DFT results

| Compound | Space group | Case | Functional | Result |
|---|---|---|---|---|
| Cu2Sb-type manganese aluminum germanide | P4/nmm, #129 | Si at the Ge position, 1 in 8 | r²SCAN | density of states within about 0.4 eV of the Fermi level 0.344 states/eV per atom; spin polarisation near the Fermi level 30.80 %; net spin moment of the cell 18.86 μB; largest spin moment on one atom 2.614 μB |
| Ta2CSe2 | C2/m, #12 | - | r²SCAN | density of states within about 0.4 eV of the Fermi level 0.203 states/eV per atom |
| Nb2CuAl3 | P6_3/mmc, #194 | - | HISS | density of states within about 0.4 eV of the Fermi level 0.185 states/eV per atom; shear modulus (Hill average) 130.7 GPa; Young's modulus (Hill average) 311.6 GPa; elastic constant C11 335.6 GPa; elastic constant C12 68.59 GPa; elastic constant C13 85.90 GPa |
| Zr6AuGa | Pm-3, #200 | Si at the Ga position, 1 in 4 | GAM | density of states within about 0.4 eV of the Fermi level 0.993 states/eV per atom |